| Compound | Case | Theory | Remark | Result |
|---|---|---|---|---|
| dimerized Si(100) (2×1) carrying 3.4 F atoms/nm² on former Cl sites of an adlayer of one Cl per dimer atom | recoil ejection of SiF from the surface, surface-normal impulse toward the vacuum on all of SiF, linked to the slab by 3 Si–Si bonds, its Si located 1.93 Å below the uppermost atom, 1.18 nm² cell at 0 K | r2SCAN+rVV10 on r2SCAN geometries | the same calculation in r2SCAN missed its lab check on differences between elements' cohesive energies | frozen-atom removal energy (to take neutral SiF far away with every atom frozen) 6.50 eV |
| thermal ALD recipe for PtSi (pulse order: PtCl2(CO)2, SiH3Cl) on PtSi(011) with Si surface termination (b < a < c cell) | doses: 10 Pa for 2 s then 100 Pa for 10 s, with 5 s purges | a mean-field microkinetic model on rev-vdW-DF2 (worse than guessing on published processes) | this model missed its lab check; growth from the precursor alone may be false; the model has no sink for the precursor's carbon, so any that stays limits growth; some by-products' volatility is assumed; saturation is unsure, as dense layers rebuild the surface; no growth of PtSi, with solid C favoured; that may be false, as this functional puts deposition too far uphill | net Pt growth per cycle (100 °C) 0.00 atoms/nm²; net Si growth per cycle (100 °C) 0.00 atoms/nm² |
| H_i in low-density a-InGaZnO4 (ρ = 5.53 g/cm³) | Fermi energy at EC, chemical potential set by ½H2 | DD-PBE0 | a learned potential made the glass; the activation energy is too high, to judge by measurements | standard deviation over samples of the lowest formation energy plus long-range migration barrier (charge +1) 0.10 eV |
| hydroxylated α-cristobalite SiO2(101) (single silanols, 4.9 OH/nm²) | Cl atom (bonded to Al) of intact adsorbed AlCl3, adsorbed at a surface density of 0.61 × 10¹⁴ per cm² | HSE06 ΔSCF on r2SCAN+rVV10 geometries | its lab check passed, but had no case like this | core-level Cl 2p3/2 binding energy (from the vacuum level of the adsorbate-free surface, calibrated to one measured line) 204.74 eV |
| the 180° domain wall on (10-10) in wurtzite Al0.667Lu0.333N | the zigzag inversion boundary IDB*, one random arrangement of 216 sites | r2SCAN on r2SCAN+rVV10 geometries | not checked against measurements | wall energy 154 mJ/m²; mean barrier for the wall to move one step, held flat 376 mJ/m² |
| one Fe atom on free-standing monolayer h-BN with a four-atom hole (one N and its three neighbours) whose 6 rim atoms are replaced by O | - | HSE06+rVV10 on r2SCAN+rVV10 geometries | not checked against measurements | barrier to pass through the sheet from where it lands 0.59 eV |
| bare Co(0001) versus amorphous SiO2 with 4.1 OH per nm² | initial uptake of bis(cyclopentadienyl)dihydridomolybdenum with no inhibitor, precursor at 10 Pa | transition-state theory on optB88-vdW//r2SCAN+rVV10 (no better than guessing on published processes) | r2SCAN+rVV10 missed its lab check on sticking probabilities; first steps on ideal surfaces, not a film's selectivity; one patch of a glass that a learned potential made; the limits are for a further step that takes 1 s or no time; the slab has a lower form; this approach missed its lab check on selectivity; uptake on Co(0001) may be too high; uptake on SiO2 may be too high | lower limit of log10 of the uptake rate on Co(0001) over that on SiO2 (150 °C) 0.0; lower limit of log10 of the uptake rate on Co(0001) over that on SiO2 (250 °C) 1.1; upper limit of log10 of the uptake rate on Co(0001) over that on SiO2 (150 °C) 2.9; upper limit of log10 of the uptake rate on Co(0001) over that on SiO2 (250 °C) 3.2 |
| wurtzite GaN doped with 16.7% La on the cation sites | single-domain (0001) epitaxial film, -3% biaxial strain, alloy modeled by one Ga40La8N48 SQS | DFT (PBEsol) | the same calculation in r2SCAN+rVV10 missed its lab check | piezoelectric constant d33,f of a clamped film (along its normal) 1.64 pm/V |
| bare RuAl(110) | O atom (in Cl2MoO2; bonded to Mo, and to Al and 2 Ru of the surface) of reacted MoO2Cl2 (split into Cl2MoO (on Al and Ru) and O (on Al and Ru)), coverage 1.00 per nm² | PBEsol ΔSCF on r2SCAN+rVV10 geometries | its lab check passed, but had no case like this; other products may be lower | core-level O 1s binding energy (from the Fermi level, calibrated to one measured line) 530.38 eV |
| gaseous SnH3(tBu) | name: (tert-butyl)trihydridotin | CCSD(T)//ωB97X-D3(BJ) | not checked against measurements | vertical ionization energy 9.29 eV; adiabatic ionization energy 8.37 eV |
| zinc-blende Si0.5Ge0.5 | C_Si defect, an ordered alloy, charge 0, atom: C with 4 Ge at 2.10 Å, part of the defect | HSE06 ΔSCF on r2SCAN geometries | such values missed their lab check; metastable, as the same atoms form a lower defect; one k-point can split like atoms by about 0.3 eV | core-level C 1s binding-energy shift (relative to interstitial C at charge 0) 2.48 eV |
| gas-phase reaction Zr(NMe2)3(OtBu) → Zr(NMe2)3 + OtBu | - | a collision-limit estimate on ωB97M(2)//PBE0-D3(BJ) | not checked against measurements | log10 of an upper bound on the high-pressure rate constant in s⁻¹ (200 °C) -35.8; log10 of an upper bound on the high-pressure rate constant in s⁻¹ (300 °C) -26.1; log10 of an upper bound on the high-pressure rate constant in s⁻¹ (400 °C) -19.3 |
| gaseous RuO3(N(SiH3)2)(OH) | - | ωB97X-V | a species has a lower, rearranged form | dipole moment 1.85 D |
| surface reaction SiH3SiH2_ads → SiH3_ads + SiH2_ads on Mo5Si3(110), Si termination | - | r2SCAN+rVV10//rev-vdW-DF2 | not checked against measurements | reaction energy (each species adsorbed separately) -0.70 eV |
| Σ3 (110)/(114)[1-10] asymmetric tilt grain boundary in fluorite CoSi2 | - | r2SCAN + Landauer transport | this method missed its lab check on pure metals' clean boundaries; a lower structure may exist | specific resistance 1.70 fΩ m²; mean electron reflection probability (incident from the (110) grain) 57.7 %; mean electron reflection probability (incident from the (114) grain) 57.5 %; Landauer conductance per area 0.3389 ×10¹⁵ S/m² |
| Ir in place of one Ti atom 1.0 Å below the Si-terminated C54-TiSi2(111) surface | axes a < b < c | rev-vdW-DF2 | the clean surface is partly reconstructed | height of Ir above the clean surface's top atoms -1.23 Å; displacement of Ir from the lattice site 0.27 Å; distance from Ir to the nearest Si 2.42 Å; Bader charge of Ir -1.47 e; largest displacement of a host atom 0.23 Å |